Simulation summary

## Co3Si [P6_3/mmc], under uniaxial strain of +1.2% in the [0001] direction
HISS results
lowest Γ-point phonon frequency excluding acoustic modes (imaginary reported as negative): -260.8 cm^-1